Simulation summary

[RPBE//r²SCAN+rVV10] Ge(111) whose top Ge atoms each carry one Cl, after 0.8 O per nm² have adsorbed, reaction 1/2 O2(g) → O(surface), 1.25 nm² cell (remark: r2SCAN+rVV10 missed its lab check on metals; a rebuilt layer, which a real surface needn't reach): coverage-averaged reaction energy, 0 → this coverage = -0.88 eV
[harmonic transition-state theory on RPBE//rev-vdW-DF2] splitting of surface-bound HI into hydrogen and iodine adatoms on the (111) face of rhodium already carrying 3.0 CH2CHCH2 per square nanometer, 1.01 nm² cell (remark: the saddle is mainly another motion than the bond's breaking): log10 kb (s⁻¹ per site, unit coverages) at 300 °C = -1.9
[rev-vdW-DF2] the reaction IrO(Cp)* → IrO* + (Cp)* on Ir(100) (remark: this method puts whole depositions too far uphill; an adsorbate's ring lies on the surface, and has nearly left its metal): ΔrE for separately adsorbed species = -1.33 eV
[DFT-r2SCAN] zinc-blende-type ZnO alloyed with Na and B at cation fractions of 4.17% and 4.17%, respectively, stress-free, one quasi-random Zn44Na2B2O48 cell (remark: not checked against measurements): relative energy with respect to the wurtzite phase = 23.9 meV per formula unit
[r²SCAN + harmonic transition-state theory] Si_2O≡Si dangling bond near the Si(001)/HfSiO4 interface, 0.7 Å into the Si from interface 1, the upper (001) face of Si against HfSiO4, total charge 0, reaction: among the atoms of Si• + HCl, a step that breaks O-Hf and O-H and forms Si-H and Si-Cl (remark: one path at one site in one model; a more direct path may be much lower; only H's modes are counted; no tunnelling; not checked against measurements): hydrogen/deuterium rate ratio of the back reaction at 125 °C = 2.2, hydrogen/deuterium rate ratio of the back reaction at 400 °C = 1.7
[DFT-PBEsol] amorphous InGaZnO4 with 6.9 OH per nm², band of the twist of SiH2 bonded to N and O (mixed with the C-C stretch of CH3 bonded to C; one mode per cell) at the reacting site before the step O-H* + O-SiH2(NHtBu)* → (O)2SiH2* + tBuNH2 (earlier: SiH2(NHtBu)2 binds at O-H and loses NHtBu as tBuNH2), 1.2 nm² cell (remark: not checked against measurements; one small patch, and a learned potential made the glass; rough, from few k-points): sum of the two in-plane components of the infrared intensity per cell = 5.2 km/mol
[binary-encounter-Bethe (BEB) theory on Hartree-Fock orbitals with an ωB97M-V threshold] gaseous GeH2(OMe), name: dihydrido(methoxo)germanium (remark: this method missed its lab check): maximum total EI cross section = 8.33 Å²
[LAK on r²SCAN geometries] In-doped Zn2SnO4 (P4122), 12.5% In_Zn, 3.1×10²¹ cm⁻³, periodic array of neutral dopants, site beside 4 O, at the undoped r2SCAN lattice, site symmetry 2, no spin-orbit coupling (remark: the same calculation in HSE06 missed its lab check; another form is close in energy, and other methods may prefer it): conduction-electron optical mass m_opt = 0.575 m₀, unscreened plasma energy ħω_p = 2.72 eV
[PBEsol ΔSCF on r²SCAN+rVV10 geometries] α-cristobalite SiO2(101) slab with single (Q3) silanols at a coverage of 4.9 nm⁻², Ga atom (in C2H6Ga; bonded to H and C, and to 2 O of the surface) of the adsorbed product of the step O-GaEt2* → O-GaHEt* + CH2=CH2 (earlier: GaEt3 binds at O-H and loses Et as C2H6), coverage 0.61 per nm² (remark: its lab check passed, but had no case like this; its calibration, in a metal, may not carry over; the product may have lower forms): Ga 2p3/2 core ionization energy (relative to the vacuum level of the surface with no adsorbate, calibrated using one experimental peak) = 1123.07 eV
[DFT-HSE06] Ge vacancy near the SiO2/Si0.75Ge0.25(110) interface (Si0.75Ge0.25 strained to Si), 2.8 Å into the Si0.75Ge0.25 from interface 1, at a site bonded to 4 Si (remark: one site in one model; a metastable level; the defect moves or rebonds away from this site; a nearby site is lower; a lower state of another sort isn't counted; this method missed its lab check; includes rebonding): vertical trap level above EV of Si0.75Ge0.25, charge state +2 → +1 = -0.12 eV, configuration coordinate displacement ΔQ for the +2/+1 transition = 14.1 amu^½ Å
[r²SCAN+rVV10] XeF2/MgO(100), clean surface, coverage 0.71 per nm², reacted: split into Xe (unbound) and 2 × F (on Mg), 2 Xe-F bonds opened (remark: not checked against measurements; other products may be lower): energy of reactive adsorption from the gas phase, negative for exothermic adsorption = -1.22 eV
[HSE06-D3//r²SCAN+rVV10] CO2 adsorbed on amorphous HfO2 with 6.7 F per nm², coverage 0.84 per nm², intact (remark: not checked against measurements; one small patch, and a learned potential made the glass; the surface is metastable, as it has a lower form; a bond of the surface opens): energy of adsorption, negative when adsorption is favorable = -0.56 eV
[DFT-r2SCAN] P42/nmc Hf0.5Zr0.5O2 with 3.12% of the anion sites occupied by N and 3.12% by F, stress-free, one quasi-random Hf16Zr16O60N2F2 cell (remark: the same calculation in r2SCAN+rVV10 missed its lab check; the tetragonal cell is distorted, and is tetragonal only on average): ⟨ε^S⟩, static relative permittivity = 39.7, ε_min^S (static, smallest principal value) = 19.4, intermediate principal value of the clamped static dielectric tensor = 43.2, highest principal component of the static clamped-strain permittivity = 56.4
[ωB97M-V//ωB97X-D3(BJ)] gas-phase ligand exchange NbH3Cp2 + AlCl3 → NbH3CpCl + AlCpCl2 (remark: not checked against measurements): 298 K reaction enthalpy = 134.2 kJ mol⁻¹, free enthalpy of reaction ΔrG at 100 °C and 1 bar = 116.5 kJ mol⁻¹, free enthalpy of reaction ΔrG at 200 °C and 1 bar = 112.1 kJ mol⁻¹, free enthalpy of reaction ΔrG at 300 °C and 1 bar = 107.8 kJ mol⁻¹, free enthalpy of reaction ΔrG at 400 °C and 1 bar = 103.4 kJ mol⁻¹
[DFT-HSE06] monoclinic gallium oxide, C on the O site adjacent to Fe on the Ga site, charge +1, spin 2, on the Ga site with 6 O at a mean 2.00 Å and the O site with 3 Ga at a mean 1.87 Å, about Cs symmetry, nucleus: O with 3 Ga at 1.87 to 2.09 Å and 1 Fe at 2.01 Å, 2.01 Å from the atom with the most spin (remark: may be spin-contaminated): a_iso(¹⁷O) = -12.0 MHz, ¹⁷O dipolar hyperfine coupling T (A∥ = a_iso + 2T) = -3.59 MHz, nuclear quadrupole coupling constant of ¹⁷O = -2.53 MHz, quadrupolar asymmetry parameter ηQ = 0.15, spin-up minus spin-down electron count in the atom's Voronoi cell = 0.091 electrons, integrated s spin density inside the atomic PAW sphere = 0.006 electrons
[LAK on r²SCAN geometries] amorphous In-Ga-Zn oxide (In:Ga:Zn = 1:1:2), Ga atom (bonded to 4 O; 3.23 Å from the defect) at interstitial H (charge +1; as a hydroxyl; nearest metals Ga at 2.5 Å, In at 2.6 Å, In at 2.7 Å, Ga at 2.9 Å and Zn at 3.0 Å) (remark: such values missed their lab check; a learned potential made the glass): C_Q(⁷¹Ga) = 10.7 MHz